Simulation summary

With PBEsol0, we obtain for BaYCuSe3 (Cmcm) a theoretical band gap of 2.4 eV.
With DFT (r2SCAN), we obtain for anti-CdI2-type Ti2O (P-3m1) (+2% uniaxial strain along [1-100]) a mean transverse strain of -0.461 %.